First-principles data

At the HSE12s level, a 2D slab of Ba1 C2 F2 O6 Pb2 in R-3m (3 monolayers) shows a computed band gap of 5.05 eV.
At the r2SCAN+rVV10 level, V11Cr in Cmmm shows a volume of 13.0 Å³/atom.